According to r²SCAN on HSE06 geometries, a Ge substitutional on Ga complexed with a Fe substitutional on Ga (Ge_Ga–Fe_Ga) in monoclinic Ga2O3 (charge 0, spin 2, on the Ga site with 4 O at a mean 1.84 Å and the Ga site with 6 O at a mean 2.00 Å, about C1 symmetry, nucleus: O with 3 Ga at 1.84 to 2.02 Å and 1 Fe at 2.19 Å, 2.19 Å from the atom with the most spin) (remark: the sign means little, as η is near 1) has an e²qQ/h for ¹⁷O of 3.18 MHz.

According to HSE06, a Zr substitutional on La (Zr_La) in hexagonal La2O3 (charge 0, spin 1/2, about Cs symmetry, nucleus: O with 1 Zr at 2.15 Å and 3 La at 2.32 to 2.37 Å, 2.15 Å from the atom with the most spin) (remark: this charge is never the stable one; the sign means little, as η is near 1) has an e²qQ/h for ¹⁷O of -1.22 MHz and an asymmetry of the EFG tensor of 0.92.

At the r²SCAN on HSE06 geometries level, a Mg substitutional on Al complexed with a Hf substitutional on Al (Mg_Al–Hf_Al) in theta-Al2O3 (C2/m, No. 12) (charge -1, spin 1/2, on the Al site with 6 O at a mean 1.93 Å and the Al site with 6 O at a mean 1.93 Å, about C1 symmetry, nucleus: O with 3 Al at 1.78 to 1.83 Å, 3.18 Å from the atom with the most spin) shows an e²qQ/h for ¹⁷O of 3.36 MHz and a spin density integrated over the atom's Voronoi cell of 0.083 electrons.

At the r²SCAN on HSE06 geometries level, a S substitutional on O complexed with a C substitutional on O (S_O–C_O) in monoclinic HfO2 (charge -1, spin 1/2, on the O site with 4 Hf at a mean 2.20 Å and the O site with 3 Hf at a mean 2.08 Å, about C1 symmetry, nucleus: O with 3 Hf at 2.02 to 2.18 Å, 4.25 Å from the atom with the most spin) (remark: this charge is never the stable one) shows an e²qQ/h for ¹⁷O of 0.50 MHz and a spin density integrated over the atom's Voronoi cell of 0.013 electrons.

According to r²SCAN on HSE06 geometries, Ge on Hf's site in HfSiO4 (I41/amd) (charge +1, spin 1/2, about C1 symmetry, nucleus: O with 1 Si at 1.61 Å and 2 Hf at 2.11 to 2.24 Å, 2.61 Å from the atom with the most spin) has an e²qQ/h for ¹⁷O of -1.90 MHz and a spin density integrated over the atom's Voronoi cell of 0.058 electrons.

At the r²SCAN on HSE06 geometries level, C on N's site next to O on N's site in h-BN (P63/mmc) (at the measured lattice, charge +1, spin 1/2, about Cs symmetry, nucleus: O with 3 B at 1.47 to 1.50 Å, part of the defect, 2.54 Å from the atom with the most spin) shows an e²qQ/h for ¹⁷O of 4.78 MHz and a spin density integrated over the atom's Voronoi cell of 0.007 electrons.

At the r²SCAN on HSE06 geometries level, a Ni substitutional on Zr (Ni_Zr) in baddeleyite (ZrO2) (charge 0, spin 1, about C1 symmetry, nucleus: O with 1 Ni at 1.86 Å and 2 Zr at 2.07 to 2.08 Å, 1.86 Å from the atom with the most spin) (remark: a lower, rearranged state exists) shows an e²qQ/h for ¹⁷O of -5.91 MHz and a spin density integrated over the atom's Voronoi cell of -0.032 electrons.

According to r²SCAN on HSE06 geometries, a vacancy of O in InGaZnO4 (P2/m) (Ga and Zn ordered in rows, charge +1, spin 1/2, on the O site with 3 In and 1 Zn at a mean 2.12 Å, about Cs symmetry, nucleus: O with 1 Ga at 1.99 Å and 3 In at 2.18 to 2.23 Å, 2.18 Å from the atom with the most spin, mean of 2 alike) (remark: this charge is never the stable one) has an e²qQ/h for ¹⁷O of -1.65 MHz and a spin density integrated over the atom's Voronoi cell of 0.056 electrons.

At the r²SCAN on HSE06 geometries level, a Ga substitutional on Sn complexed with a Ga substitutional on Sn (Ga_Sn–Ga_Sn) in rutile SnO2 (P4_2/mnm, No. 136) (charge -1, spin 1/2, about Cs symmetry, nucleus: O with 2 Ga at 2.17 Å and 1 Sn at 2.18 Å, with the most spin) shows an e²qQ/h for ¹⁷O of -11.7 MHz and a spin density integrated over the atom's Voronoi cell of 0.829 electrons.

At the r²SCAN on HSE06 geometries level, a Hf substitutional on Si complexed with an Al substitutional on Si (Hf_Si–Al_Si) in alpha-quartz SiO2 (charge 0, spin 1/2, about C1 symmetry, nucleus: O with 1 Al at 1.79 Å and 1 Hf at 2.01 Å, with the most spin) (remark: HSE06, which gave the structure, may spread the hole too far) shows an e²qQ/h for ¹⁷O of -10.4 MHz and a spin density integrated over the atom's Voronoi cell of 0.597 electrons.

At the r²SCAN on HSE06 geometries level, an Au substitutional on Ge (Au_Ge) in rutile GeO2 (charge -1, spin 1, about D2h symmetry, nucleus: O with 2 Ge at 1.81 Å and 1 Au at 2.07 Å, 2.07 Å from the atom with the most spin, mean of 2 alike) shows an e²qQ/h for ¹⁷O of 8.22 MHz and a spin density integrated over the atom's Voronoi cell of 0.121 electrons.

According to r²SCAN on HSE06 geometries, interstitial Li complexed with a N substitutional on O (Li_i–N_O) in zincite (ZnO) (charge +1, spin 1/2, about Cs symmetry, nucleus: O with 1 Li at 1.92 Å and 4 Zn at 2.02 to 2.08 Å, 3.03 Å from the atom with the most spin, mean of 2 alike) has an e²qQ/h for ¹⁷O of 0.41 MHz and a spin density integrated over the atom's Voronoi cell of 0.022 electrons.